gaseous Pt(vtms)(CO)2, name: dicarbonyl(vinyltrimethylsilane)platinum | G0W0@ωB97X-D3(BJ)//ωB97X-D3(BJ) (remark: not checked against measurements) | negative of the energy of occupied level 19 relative to vacuum, counted from the highest, degenerate levels grouped 19.2 eV | negative of the energy of occupied level 20 relative to vacuum, counted from the highest, degenerate levels grouped 21.9 eV | negative of the energy of occupied level 21 relative to vacuum, counted from the highest, degenerate levels grouped 22.8 eV | negative of the energy of occupied level 22 relative to vacuum, counted from the highest, degenerate levels grouped 23.9 eV | negative of the energy of occupied level 23 relative to vacuum, counted from the highest, degenerate levels grouped 35.0 eV